First-principles data

the Σ13 (320)[001] symmetric tilt grain boundary in rutile TiO2; DFT-r2SCAN (remark: not checked against measurements; may depend on the cell's size); grain boundary formation energy 1.063 J/m²; excess volume per unit area 0.73 Å
rock-salt LaSe (Fm-3m), r2SCAN-relaxed structure; LAK (remark: without dispersion, so weakly bound layers or chains may lie too far apart); ballistic conductance per unit area across the (001) plane 0.586 ×10¹⁵ S/m²; ballistic conductance per unit area across the (110) plane 0.612 ×10¹⁵ S/m²; ballistic conductance per unit area across the (111) plane 0.623 ×10¹⁵ S/m²
Si2H6/Ti(0001), clean surface, coverage 0.84 per nm², reacted: split into Si2H2 (on Ti) and 4 × H (on Ti), 4 Si-H bonds opened; rev-vdW-DF2 (remark: the program warned about an electronic state); shortest bond from adsorbate Si to surface Ti 2.46 Å
the transition state of the gas-phase reaction HF + Si(OCH3)(OSiH3)3 → CH3OH + SiF(OSiH3)3, singlet path; second reactant: a molecular model of a methoxy group; surface modeled: silica; ωB97X-D3(BJ); Si-F distance (forming bond) 2.09 Å; Mayer's bond order for the nascent silicon-fluorine bond 0.44
MeSO3H adsorbed on Mo(110), with half a layer of O in threefold hollows (2×1), coverage 0.89 per nm², reacted: split into CH3SO3 (on Mo) and H (on O), 1 O-H bond opened; vdW-DF2 (remark: not checked against measurements; other products may be lower); reactive chemisorption energy, gas-phase reference (negative = exothermic) -1.44 eV
gas-phase reaction AlHI2 → AlI2 + H; a collision-limit estimate on CCSD(T)//PBE0-D3(BJ) with Lindemann falloff (remark: not checked against measurements); upper-limit log10 k (k in s⁻¹) at 300 °C with 100 Pa of N2 as bath gas -17.7
(101) face of α-cristobalite (SiO2) bearing 4.9 chlorine atoms per square nanometer, reaction Cl* + aniline → NHPh* + HCl, surface cell area 1.63 nm²; r2SCAN+rVV10; newly formed N-Si bond length in the product 1.69 Å
Co(CH3C(CH2)CH3)(tmeda)Cl adsorbed on Al/Co-terminated CoAl(110), tmeda: tetramethylethylenediamine; optB88-vdW//rev-vdW-DF2 (remark: the same calculation in rev-vdW-DF2 missed its lab check; a bond is so stretched that an adsorbate may be little more than its pieces); formation energy with Co(s), CH4(g), NH3(g), HCl(g) and H2(g) as reference species 6.72 eV
AlMe2Cl adsorbate on pristine MgO(100), associative (non-dissociative) adsorption at 0.71 nm⁻²; HSE06-D3//r2SCAN+rVV10 (remark: not checked against measurements; counts from the monomer, though the vapour can be largely dimers); adsorption energy, defined as E(adsorbate/surface) − E(surface) − E(free adsorbate) -2.61 eV
single H2O inserted into amorphous In-Ga-Zn oxide (1:3:6 cation ratio) as an intact molecule or an OH pair, at a site beside a void where it rests at charge 0 as two hydroxyls, with O bonded to Ga at 1.93 Å, Zn at 2.18 Å, In at 2.28 Å, and O bonded to Zn at 2.00 Å, Zn at 2.08 Å, Ga at 2.12 Å, Fermi level at the conduction band minimum, against water vapour; HSE06 (relaxed in HSE06) (remark: a learned potential made the glass; not checked against measurements, and a related check on crystals missed; without dispersion; one site in one model); defect formation energy E^f[X^q] for q = 0 -0.71 eV
amorphous InGaZnO4 of low density (4.75 g/cm³), Zn atom (bonded to 4 O at 1.91 to 2.00 Å), defect-free, quenched sample 1; DFT-r2SCAN (remark: such values missed their lab check; a learned potential made the glass); ⁶⁷Zn quadrupolar coupling constant C_Q -13.5 MHz; asymmetry parameter η of the electric field gradient tensor 0.80
the gas-phase protolysis MoOCl4 + HCOOH → MoO(HCOO)Cl3 + HCl; CCSD(T)//ωB97X-D3(BJ) (remark: the same calculation in ωB97M-V missed its lab check on activation energies; the saddle lies below the separated products; its basis overbinds saddles with such heavy atoms, so the barrier is probably too low); ΔH‡(298 K) relative to separated reactants on the singlet surface -8.3 kJ mol⁻¹